Calculated properties

Within r²SCAN, potassium lanthanum niobium oxide (KLa2NbO6) in #12 (+1% (001) biaxial strain) (remark: without LO-TO splitting) is found to have a maximum zone-center phonon frequency (no LO-TO splitting) of 792 cm^-1.

Within r²SCAN, Sn3Ge2Si3 in #156 (remark: without LO-TO splitting) is found to have a maximum zone-center phonon frequency (no LO-TO splitting) of 371 cm^-1.

Within PBEsol, Ac2SeSBr2 in #115 (+1% (001) biaxial strain) (remark: without LO-TO splitting) is found to have a maximum zone-center phonon frequency (no LO-TO splitting) of 208 cm^-1.

Bi2Sn3P6 in R3m was studied in SevenNet-l3i5 (machine-learned potential) (remark: without LO-TO splitting), where its maximum zone-center phonon frequency (no LO-TO splitting) equals 213 cm^-1.